Calculated properties

Interstitial He diffusion in Ti2AlC (space group P63/mmc, no. 194) (at the highest-energy saddle point for 3D diffusion, He coordinated by 2 Ti and 2 C) was studied in r²SCAN, where its vibrational energy ħω of He in the fixed host (lower of two modes across the path) equals 120 meV and its vibrational energy ħω of He in the fixed host (higher of two modes across the path) equals 140 meV.

Interstitial He diffusion in titanium carbide (space group Fm-3m, no. 225) (He on the C site with that atom kicked out in the ground state, at the highest saddle point for 3D diffusion, where He has 2 Ti and 2 C neighbors) was studied in r²SCAN, where its vibrational energy ħω of He in the fixed host (lower of two modes across the path) equals 109 meV and its vibrational energy ħω of He in the fixed host (higher of two modes across the path) equals 123 meV.

Within r²SCAN, He trapped at a vacancy of Os in OsAl (space group Pm-3m) (He next to 8 Al and 6 Os) is found to have a vibrational energy ħω of He in the fixed host (lowest of three modes) of 57 meV, a vibrational energy ħω of He in the fixed host (middle of three modes) of 57 meV and a vibrational energy ħω of He in the fixed host (highest of three modes) of 57 meV.